At the transition-state theory on ωB97M-V//r2SCAN+rVV10 level, the reaction O-H* + Ru(acac)2(CO)2 → O-Ru(acac)(CO)2* + Hacac (Ru(acac)2(CO)2 = bis(acetylacetonato)dicarbonylruthenium) at a full inhibitor layer of acetic acid (bound by AcOH + OH* → C2H3O2* + H2O; 3.4 per nm²), less one molecule per cell, on amorphous SiO₂ with 4.1×10¹⁴ OH/cm² (1.45 nm² surface unit cell, gas-phase pressure of 10 Pa) (remark: not checked against measurements; one patch of a glass that a learned potential made; the slab has a lower form; with estimated vibrations) shows a log10 of the net turnover frequency in s⁻¹ at 150 °C, neglecting competing reactions of -6.9, a log10 of the net turnover frequency in s⁻¹ at 250 °C, neglecting competing reactions of -6.3 and a log10 of the net turnover frequency in s⁻¹ at 350 °C, neglecting competing reactions of -5.8.
At the transition-state theory on rev-vdW-DF2//r2SCAN+rVV10 level, the reaction O-H* + AlMe2(OiPr) → O-AlMe2* + iPrOH (AlMe2(OiPr) = isopropoxodimethylaluminium) at a full inhibitor layer of (dimethylamino)trimethylsilane (bound by SiMe3(NMe2) + H* → SiC3H9* + C2H7N; 2.7 per nm²) on amorphous Al2O3 with 7.2 OH per nm² (1.11 nm² cell, gas at 10 Pa) (remark: not checked against measurements; from a constrained structure, not a true saddle; one patch of a glass that a learned potential made; the slab has a lower form; the top may be a constrained point on the way into the layer; with estimated vibrations) shows a log10 of the net turnover frequency in s⁻¹ at 150 °C, neglecting competing reactions of -5.7, a log10 of the net turnover frequency in s⁻¹ at 250 °C, neglecting competing reactions of -5.8 and a log10 of the net turnover frequency in s⁻¹ at 350 °C, neglecting competing reactions of -5.8.
According to transition-state theory on optB88-vdW//r2SCAN+rVV10, the reaction [C4H12NSi]* + Mo(NMe2)4 → NMe2* + [C4H12NSi]Mo(NMe2)3* (Mo(NMe2)4 = tetrakis(dimethylamido)molybdenum) at a full inhibitor layer of bis(dimethylamino)dimethylsilane (bound by SiMe2(NMe2)2 → SiC4H12N* + C2H6N*; 1.1 per nm²), less one molecule per cell, on clean TiN(100) (1.78 nm² surface unit cell, gas-phase pressure of 10 Pa) (remark: not checked against measurements; from a constrained structure, not a true saddle; the final products' energy is unknown; with estimated vibrations) has a log10 of the net turnover frequency in s⁻¹ at 150 °C, neglecting competing reactions of -57.9, a log10 of the net turnover frequency in s⁻¹ at 250 °C, neglecting competing reactions of -44.3 and a log10 of the net turnover frequency in s⁻¹ at 350 °C, neglecting competing reactions of -35.1.
At the transition-state theory on r2SCAN+rVV10 level, the reaction Ru(EtCp)2 → C14H17Ru* + H* (by C-H scission; Ru(EtCp)2 = bis(ethylcyclopentadienyl)ruthenium) at a full inhibitor layer of aniline (bound by aniline → C6H6N* + ½ H2; 2.6 per nm²) on bare Mo(110) (1.54 nm² cell, gas at 10 Pa) (remark: not checked against measurements; a product has no bond to the surface, and might desorb; an unconfirmed saddle; assumes that the H is carried off; other bonds change too; with estimated vibrations) shows a log10 of the net turnover frequency in s⁻¹ at 150 °C, neglecting competing reactions of -19.7, a log10 of the net turnover frequency in s⁻¹ at 250 °C, neglecting competing reactions of -16.3 and a log10 of the net turnover frequency in s⁻¹ at 350 °C, neglecting competing reactions of -13.9.
At the transition-state theory on optB88-vdW//r2SCAN+rVV10 level, the reaction [C11H19O2]* + Hf(NMe2)4 → NMe2* + [C11H19O2]Hf(NMe2)3* (Hf(NMe2)4 = tetrakis(dimethylamido)hafnium) at a full inhibitor layer of 2,2,6,6-tetramethyl-3,5-heptanedione (enol) (bound by Hthd → C11H19O2* + ½ H2; 1.3 per nm²) on bare W(110) (1.48 nm² cell, gas at 10 Pa) (remark: not checked against measurements; from a constrained structure, not a true saddle; the final products' energy is unknown; with estimated vibrations) shows a log10 of the net turnover frequency in s⁻¹ at 150 °C, neglecting competing reactions of -55.4, a log10 of the net turnover frequency in s⁻¹ at 250 °C, neglecting competing reactions of -46.1 and a log10 of the net turnover frequency in s⁻¹ at 350 °C, neglecting competing reactions of -39.8.
At the transition-state theory on optB88-vdW//r2SCAN+rVV10 level, the reaction [C4H9O3P]H* + MoCl5 → [C4H9O3P]MoCl4* + HCl at a full inhibitor layer of butylphosphonic acid (bound by BuPO3H2 + OH* → PC4H10O3* + H2O; 5.6 per nm²) on Cu₂O(100) slab with 5.6 bridge-bonded OH per nm² (native Cu oxide model) (1.43 nm² surface unit cell, gas-phase pressure of 10 Pa) (remark: not checked against measurements; from a constrained structure, not a true saddle; the adsorbed precursor is ionized, so this holds only at about one per cell; the final products' energy is unknown; with estimated vibrations) shows a log10 of the net turnover frequency in s⁻¹ at 250 °C, neglecting competing reactions of -40.8, a log10 of the net turnover frequency in s⁻¹ at 400 °C, neglecting competing reactions of -31.6 and a log10 of the net turnover frequency in s⁻¹ at 550 °C, neglecting competing reactions of -25.8.
According to transition-state theory on r2SCAN+rVV10, the reaction HfCp2Me2 → Hf(C5H5)2Me* + Me* (HfCp2Me2 = bis(cyclopentadienyl)dimethylhafnium) on bare Cu(111) surface (0.88 nm² surface unit cell, gas-phase pressure of 10 Pa) (remark: this method missed its lab check on sticking probabilities; a lower path may exist; the product can fall back, so it assumes a further step that takes 1 s; with estimated vibrations) has a log10 of the net turnover frequency in s⁻¹ at 150 °C, neglecting competing reactions of -3.2, a log10 of the net turnover frequency in s⁻¹ at 250 °C, neglecting competing reactions of -5.3, a log10 of the net turnover frequency in s⁻¹ at 350 °C, neglecting competing reactions of -6.8 and a log10 of the net turnover frequency in s⁻¹ at 450 °C, neglecting competing reactions of -7.8.
According to transition-state theory on ωB97M-V//r2SCAN+rVV10, the reaction O-H* + HfI4 → O-HfI3* + HI at a full inhibitor layer of ethanol (bound by EtOH + OH* → C2H5O* + H2O; 5.9 per nm²) on amorphous HfO₂ with 6.7×10¹⁴ OH/cm² (1.19 nm² surface unit cell, gas-phase pressure of 10 Pa) (remark: not checked against measurements; a lower path may exist; an unconfirmed saddle; one patch of a glass that a learned potential made; the separated products may be too high; with estimated vibrations) has a log10 of the net turnover frequency in s⁻¹ at 150 °C, neglecting competing reactions of 3.7, a log10 of the net turnover frequency in s⁻¹ at 250 °C, neglecting competing reactions of 2.8 and a log10 of the net turnover frequency in s⁻¹ at 350 °C, neglecting competing reactions of 2.1.
According to transition-state theory on optB88-vdW//r2SCAN+rVV10, the reaction MoO2Cl2 → MoOCl2* + O* at a full inhibitor layer of acetylacetone (enol) (bound by Hacac → C5H7O2* + ½ H2; 2.7 per nm²), less one molecule per cell, on bare Co(0001) surface (1.47 nm² surface unit cell, gas-phase pressure of 10 Pa) (remark: not checked against measurements; from a constrained structure, not a true saddle; the product can fall back, so it assumes a further step that takes 1 s; with estimated vibrations) has a log10 of the net turnover frequency in s⁻¹ at 250 °C, neglecting competing reactions of -5.6, a log10 of the net turnover frequency in s⁻¹ at 400 °C, neglecting competing reactions of -4.3 and a log10 of the net turnover frequency in s⁻¹ at 550 °C, neglecting competing reactions of -4.4.
At the transition-state theory on r2SCAN+rVV10 level, the reaction Ti(NMe2)4 → Ti(NMe2)3* + NMe2* (Ti(NMe2)4 = tetrakis(dimethylamido)titanium) at a full inhibitor layer of acetylacetone (enol) (bound by Hacac → C5H7O2* + ½ H2; 2.5 per nm²), less one molecule per cell, on bare Ru(0001) surface (1.57 nm² surface unit cell, gas-phase pressure of 10 Pa) (remark: not checked against measurements; a product has no bond to the surface, and might desorb; from a constrained structure, not a true saddle; the inhibitors move aside, over an unknown barrier; the product can fall back, so it assumes a further step that takes 1 s; with estimated vibrations) shows a log10 of the net turnover frequency in s⁻¹ at 150 °C, neglecting competing reactions of -24.0, a log10 of the net turnover frequency in s⁻¹ at 250 °C, neglecting competing reactions of -23.3 and a log10 of the net turnover frequency in s⁻¹ at 350 °C, neglecting competing reactions of -22.8.
According to transition-state theory on r2SCAN+rVV10, the reaction N-H* + HfCl4 → N-HfCl3* + HCl at a full inhibitor layer of butylamine (bound by BuNH2 → C4H11N*; 1.7 per nm²), less one molecule per cell, on amorphous Si₃N₄ with surface densities of 4.3 NH₂ and 4.3 NH per nm² (1.16 nm² surface unit cell, gas-phase pressure of 10 Pa) (remark: not checked against measurements; from a constrained structure, not a true saddle; its edge-sharing tetrahedra may be unusually reactive; one patch of a glass that a learned potential made; the products lie above the transition state; the slab has a lower form; with estimated vibrations) has a log10 of the net turnover frequency in s⁻¹ at 150 °C, neglecting competing reactions of -3.9, a log10 of the net turnover frequency in s⁻¹ at 250 °C, neglecting competing reactions of 0.0 and a log10 of the net turnover frequency in s⁻¹ at 350 °C, neglecting competing reactions of 2.7.
At the transition-state theory on r2SCAN+rVV10 level, the reaction Hf(NMe2)4 → Hf(NMe2)3* + NMe2* (Hf(NMe2)4 = tetrakis(dimethylamido)hafnium) on amorphous InGaZnO₄ with 6.9×10¹⁴ OH/cm² (1.16 nm² surface unit cell, gas-phase pressure of 10 Pa) (remark: this method missed its lab check on sticking probabilities; a lower, reacted state exists; crowded by its periodic images; one patch of a glass that a learned potential made; the product can fall back, so it assumes a further step that takes 1 s; the saddle may be that of another motion; the slab has a lower form; with estimated vibrations) shows a log10 of the net turnover frequency in s⁻¹ at 150 °C, neglecting competing reactions of -11.1, a log10 of the net turnover frequency in s⁻¹ at 250 °C, neglecting competing reactions of -9.0, a log10 of the net turnover frequency in s⁻¹ at 350 °C, neglecting competing reactions of -7.7 and a log10 of the net turnover frequency in s⁻¹ at 450 °C, neglecting competing reactions of -7.1.
At the transition-state theory on optB88-vdW//r2SCAN+rVV10 level, the reaction Si-H* + Hacac → Si-acac* + H2 (Hacac = acetylacetone (enol)) on silicon (100) surface, 2×1 dimer reconstruction, with one hydrogen atom on each dimer atom (1.18 nm² surface unit cell, gas-phase pressure of 10 Pa) (remark: r2SCAN+rVV10 missed its lab check on sticking probabilities; a higher saddle may lie on the way) shows a log10 of the net turnover frequency in s⁻¹ at 150 °C, neglecting competing reactions of -9.4, a log10 of the net turnover frequency in s⁻¹ at 250 °C, neglecting competing reactions of -7.7, a log10 of the net turnover frequency in s⁻¹ at 350 °C, neglecting competing reactions of -6.5 and a log10 of the net turnover frequency in s⁻¹ at 450 °C, neglecting competing reactions of -5.7.
According to transition-state theory on ωB97M-V//r2SCAN+rVV10, the reaction O-H* + MoO2Cl2 → O-MoO2Cl* + HCl at a full inhibitor layer of acetic acid (bound by AcOH + OH* → C2H3O2* + H2O; 4.1 per nm²), less one molecule per cell, on amorphous TiO₂ with 4.1×10¹⁴ OH/cm² (1.46 nm² surface unit cell, gas-phase pressure of 10 Pa) (remark: not checked against measurements; one patch of a glass that a learned potential made; with estimated vibrations) has a log10 of the net turnover frequency in s⁻¹ at 250 °C, neglecting competing reactions of 0.8, a log10 of the net turnover frequency in s⁻¹ at 400 °C, neglecting competing reactions of 0.4 and a log10 of the net turnover frequency in s⁻¹ at 550 °C, neglecting competing reactions of 0.2.
At the transition-state theory on r2SCAN+rVV10 level, the reaction N-H* + RuO4 → N-RuO3(OH)* on AlN(0001) with 0.75 ML NH₂ + 0.25 ML NH₃ on the surface Al atoms (1.00 nm² surface unit cell, gas-phase pressure of 10 Pa) (remark: this method missed its lab check on sticking probabilities; the polar slab has an unscreened field; the product can fall back, so it assumes a further step that takes 1 s) shows a log10 of the net turnover frequency in s⁻¹ at 150 °C, neglecting competing reactions of -24.5, a log10 of the net turnover frequency in s⁻¹ at 250 °C, neglecting competing reactions of -22.3, a log10 of the net turnover frequency in s⁻¹ at 350 °C, neglecting competing reactions of -20.8 and a log10 of the net turnover frequency in s⁻¹ at 450 °C, neglecting competing reactions of -19.7.
At the transition-state theory on HSE06-D3(BJ)//r2SCAN+rVV10 level, the reaction Hf(NMe2)4 → HfC8H24N4(H2)* (in which the surface's O-H bond parts, with what it took from the surface in brackets; Hf(NMe2)4 = tetrakis(dimethylamido)hafnium) at a full inhibitor layer of trimethoxy(propyl)silane (bound by Si(nPr)(OMe)3 + H* → SiC5H13O2* + CH4O; 1.6 per nm²) on amorphous Ta₂O₅ with 4.7×10¹⁴ OH/cm² (1.27 nm² surface unit cell, gas-phase pressure of 10 Pa) (remark: not checked against measurements; from a constrained structure, not a true saddle; one patch of a glass that a learned potential made; the product can fall back, so it assumes a further step that takes 1 s; the slab has a lower form; the top may be a constrained point on the way into the layer; with estimated vibrations) shows a log10 of the net turnover frequency in s⁻¹ at 150 °C, neglecting competing reactions of -12.8, a log10 of the net turnover frequency in s⁻¹ at 250 °C, neglecting competing reactions of -14.1 and a log10 of the net turnover frequency in s⁻¹ at 350 °C, neglecting competing reactions of -15.0.
According to transition-state theory on HSE06-D3(BJ)//r2SCAN+rVV10, the reaction Ru(tmm)(CO)3 → Ru(tmm)(CO)2* + CO (Ru(tmm)(CO)3 = tricarbonyl(trimethylenemethane)ruthenium) at a full inhibitor layer of trimethoxy(propyl)silane (bound by Si(nPr)(OMe)3 + H* → SiC5H13O2* + CH4O; 2.0 per nm²), less one molecule per cell, on amorphous WO₃ with an OH density of 4.1 nm⁻², as a model of native W oxide (1.46 nm² surface unit cell, gas-phase pressure of 10 Pa) (remark: not checked against measurements; a structure isn't fully relaxed; from a constrained structure, not a true saddle; one patch of a glass that a learned potential made; with estimated vibrations) has a log10 of the net turnover frequency in s⁻¹ at 150 °C, neglecting competing reactions of -17.2, a log10 of the net turnover frequency in s⁻¹ at 250 °C, neglecting competing reactions of -14.1 and a log10 of the net turnover frequency in s⁻¹ at 350 °C, neglecting competing reactions of -11.9.
According to transition-state theory on rev-vdW-DF2//r2SCAN+rVV10, the reaction O-[C6H11]* + MoO2Cl2 → O-MoOCl2(O[C6H11])* at a full inhibitor layer of 3-hexyne (bound by hexyne + H* → C6H11*; 2.7 per nm²) on a-MoO₃ with 4.1 OH/nm² (Mo native oxide model) (1.46 nm² surface unit cell, gas-phase pressure of 10 Pa) (remark: not checked against measurements; one patch of a glass that a learned potential made; the product can fall back, so it assumes a further step that takes 1 s; with estimated vibrations) has a log10 of the net turnover frequency in s⁻¹ at 250 °C, neglecting competing reactions of -8.9, a log10 of the net turnover frequency in s⁻¹ at 400 °C, neglecting competing reactions of -9.6 and a log10 of the net turnover frequency in s⁻¹ at 550 °C, neglecting competing reactions of -10.4.